DFT results

Task: estimate the rev-vdW-DF2 result for Ru(cyclo[CCHCHCHCHCH])(chd)* dissociation on Ru(10-15) (forming Ru(chd)* + cyclo[CCHCHCHCHCH]*) (chd: 1,3-cyclohexadiene).
Answer: Ru–C distance in the transition state, breaking bond 3.15 Å, transition-state imaginary-mode wavenumber with immobile slab atoms, sign dropped 47 cm-1, q_Bader(ads) at the TS -0.53 e and ZPE correction to Ea,fwd 0.02 eV